Simulation summary

Task: estimate the MACE-MPA-0 (machine-learned potential) result for AcN [P63mc].
Answer: lowest Γ-point phonon frequency excluding acoustic modes (imaginary reported as negative) 61.04 cm-1

Q: What does PBE give for 2H-carborundum [P63mc] (starting from the wurtzite structure)?
A: The lowest Γ-point phonon frequency excluding acoustic modes (imaginary reported as negative) is 257.1 cm-1 and the average high-frequency dielectric constant is 7.078.
Measurements on SiC (P63mc) find an electronic permittivity of 6.84 (2H, along c).

Q: What does PBEsol give for wurtzite SiGe (-1.6% equibiaxial strain in (0001))?
A: The lowest Γ-point phonon frequency excluding acoustic modes (imaginary reported as negative) is 68.46 cm-1.

Q: What does BLYP give for cubic antiperovskite Ni3ZnN?
A: The lowest Γ-point phonon frequency excluding acoustic modes (imaginary reported as negative) is 125.6 cm-1.

Q: What does PBEsol give for trigonal AlCu2InO4 [P-3m1]?
A: The lowest Γ-point phonon frequency excluding acoustic modes (imaginary reported as negative) is 48.83 cm-1.

Q: What does MACE-MPA-0 (machine-learned potential) give for tetragonal EuSnO2Cl2 [P4mm]?
A: The lowest Γ-point phonon frequency excluding acoustic modes (imaginary reported as negative) is 72.72 cm-1.

Q: What does PET-OMat-S (machine-learned potential) give for Ag3Zn3Pb2 [Pmm2]?
A: The lowest Γ-point phonon frequency excluding acoustic modes (imaginary reported as negative) is 26.97 cm-1.

Task: estimate the SevenNet-0 (machine-learned potential) result for rhombohedral Ni4In7Sb [R3m].
Answer: lowest Γ-point phonon frequency excluding acoustic modes (imaginary reported as negative) 35.43 cm-1

Task: estimate the MACE-MPA-0 (machine-learned potential) result for monoclinic SrAg4SnO4 [C2].
Answer: lowest Γ-point phonon frequency excluding acoustic modes (imaginary reported as negative) 40.57 cm-1

Task: estimate the MACE-MPA-0 (machine-learned potential) result for B2AlP2Sb [P3m1].
Answer: lowest Γ-point phonon frequency excluding acoustic modes (imaginary reported as negative) 89.74 cm-1

Task: estimate the PBE+D3(BJ) result for hexagonal LiCd2 [P6/mmm] (using the LiAg2 cell parameters).
Answer: lowest Γ-point phonon frequency excluding acoustic modes (imaginary reported as negative) -67.87 cm-1

Task: estimate the PBEsol result for a sheet of germanium(II) telluride (strained -0.5% along both in-plane axes).
Answer: lowest Γ-point phonon frequency excluding acoustic modes (imaginary reported as negative) 48.74 cm-1

Q: What does LDA give for tetragonal copper monoxide [P42/mmc]?
A: The lowest Γ-point phonon frequency excluding acoustic modes (imaginary reported as negative) is 165.1 cm-1.

Task: estimate the PET-OMat-S (machine-learned potential) result for wurtzite CuCl [P63mc] (+3% biaxial strain in the (0001) plane).
Answer: lowest Γ-point phonon frequency excluding acoustic modes (imaginary reported as negative) 35.21 cm-1

Q: What does PBEsol give for fluorite-type cobalt disilicide (-2% equibiaxial strain in (001))?
A: The lowest Γ-point phonon frequency excluding acoustic modes (imaginary reported as negative) is 323.3 cm-1.

Task: estimate the PBEsol result for hexagonal La2O3 [P-3m1] (-3% biaxial strain in the (0001) plane).
Answer: lowest Γ-point phonon frequency excluding acoustic modes (imaginary reported as negative) 103.2 cm-1, average high-frequency dielectric constant 4.852, zero-frequency electronic refractive index (directional average) 2.203 and linear birefringence (e-ray index minus o-ray index) -0.049
In experiments on unstrained La2O3 (P-3m1), the electronic permittivity is 4 (refractive index squared) and the refractive index is 2.03 (at 589 nm).

Q: What does PBEsol give for tetragonal NaTi2CSb [P4/mmm]?
A: The lowest Γ-point phonon frequency excluding acoustic modes (imaginary reported as negative) is 44.20 cm-1.

Task: estimate the revPBE result for cubic Li2CuSb [F-43m].
Answer: lowest Γ-point phonon frequency excluding acoustic modes (imaginary reported as negative) 114.0 cm-1

Q: What does PBEsol give for orthorhombic HfZrTi2O8 [Pmm2] (uniaxially strained by +1.2% along [001])?
A: The lowest Γ-point phonon frequency excluding acoustic modes (imaginary reported as negative) is -140.6 cm-1.

Q: What does PBEsol+D3 give for trigonal CdHgSTe [P3m1]?
A: The lowest Γ-point phonon frequency excluding acoustic modes (imaginary reported as negative) is 13.40 cm-1.

Task: estimate the PET-OMat-S (machine-learned potential) result for orthorhombic Ru2CoAl3 [Pmmm].
Answer: lowest Γ-point phonon frequency excluding acoustic modes (imaginary reported as negative) 80.21 cm-1

Task: estimate the CHGNet 0.3.0 (machine-learned potential) result for chalcopyrite silver selenogallate (-3.6% equibiaxial strain in (001)).
Answer: lowest Γ-point phonon frequency excluding acoustic modes (imaginary reported as negative) 20.30 cm-1

Task: estimate the PBE result for a sheet of Sb2TaNbS8 (-1% biaxial strain in its plane).
Answer: lowest Γ-point phonon frequency excluding acoustic modes (imaginary reported as negative) -27.93 cm-1

Q: What does PET-OMAD-S (machine-learned potential) give for hexagonal diamond elemental silicon [P63/mmc] (uniaxially strained by +1.6% along [0001])?
A: The lowest Γ-point phonon frequency excluding acoustic modes (imaginary reported as negative) is 95.98 cm-1.

Q: What does PBE+D3(BJ) give for hexagonal indium(II) sulfide [P63/mmc]?
A: The lowest Γ-point phonon frequency excluding acoustic modes (imaginary reported as negative) is 20.85 cm-1.

Q: What does PET-OMat-S (machine-learned potential) give for NbWSi [P-62m]?
A: The lowest Γ-point phonon frequency excluding acoustic modes (imaginary reported as negative) is 70.68 cm-1.

Task: estimate the LDA result for trigonal YGaN2 [P3m1].
Answer: lowest Γ-point phonon frequency excluding acoustic modes (imaginary reported as negative) 119.2 cm-1

Task: estimate the PW91 result for a sheet of moly disulfide (ε = +3% along the shortest lattice translation, zero transverse strain).
Answer: lowest Γ-point phonon frequency excluding acoustic modes (imaginary reported as negative) 267.5 cm-1

Q: What does SevenNet-l3i5 (machine-learned potential) give for LaNdO3 [P3m1]?
A: The lowest Γ-point phonon frequency excluding acoustic modes (imaginary reported as negative) is 98.36 cm-1.

Task: estimate the r2SCAN result for cubic perovskite barium zirconium oxide (pressure: 4 GPa).
Answer: lowest Γ-point phonon frequency excluding acoustic modes (imaginary reported as negative) 114.4 cm-1

Q: What does optB88-vdW give for 1T-niobium(IV) telluride [P-3m1] ([1-100]–[0001] shear strain: +2.25%)?
A: The lowest Γ-point phonon frequency excluding acoustic modes (imaginary reported as negative) is 102.1 cm-1.

Task: estimate the PBEsol result for tetragonal barium metatitanate [P4mm].
Answer: lowest Γ-point phonon frequency excluding acoustic modes (imaginary reported as negative) -118.0 cm-1, average high-frequency dielectric constant 6.206 and zero-frequency electronic refractive index (directional average) 2.491
As measured, it has an electronic permittivity of 5.8 (from n squared) and a refractive index of 2.365 (at 546 nm).